Calculated properties

[transition-state theory on r2SCAN+rVV10] methylated a-SiO2 representing SiOCH, with surface densities of 2.8 nm⁻² for Si-CH3 and 1.4 nm⁻² for OH, (tert-butyl)(dimethylamino)dimethylsilane adsorbed, at a gas pressure of 10 Pa, in a 1.45 nm² simulation cell (remark: not checked against measurements; one patch of a glass that a learned potential made; the slab may have a lower form): log10(θ) at adsorption-desorption equilibrium for the intact molecule, 250 °C, reactions ignored = -7.6